When perovskite-type SrTiO3 in which neodymium replaces 1 of the strontium atoms and aluminum replaces 1 of the titanium atoms in 8 formula units (one quasi-random cell, stress-free, space group P1, pseudocubic axes a ≤ b ≤ c) is calculated with PBEsol on r2SCAN+rVV10 geometries (remark: not checked against measurements), the average Born effective charge of Ti along the a axis is 6.79 e, the site-averaged b-axis Born effective charge of titanium is 6.86 e, the site-averaged BEC of Ti along c is 6.87 e, the average Born effective charge of Al along the a axis is 3.99 e, the site-averaged b-axis Born effective charge of aluminum is 3.94 e and the site-averaged BEC of Al along c is 3.94 e.
When Lu-substituted rutile TiO2 with interstitial hydrogen (16-f.u. supercell, 1 Lu_Ti, 1 H_i) (lowest arrangement found, stress-free, space group P1, the ideal rutile cell's axes a ≤ b) is calculated with PBEsol on r2SCAN+rVV10 geometries (remark: not checked against measurements; the rutile cell can't hold a distortion that may lower it), the average Born effective charge of Ti along the a axis is 5.96 e, the site-averaged b-axis Born effective charge of titanium is 6.05 e, the site-averaged BEC of Ti along c is 7.32 e, the average Born effective charge of Lu along the a axis is 4.37 e, the site-averaged b-axis Born effective charge of lutetium is 4.47 e and the site-averaged BEC of Lu along c is 4.79 e.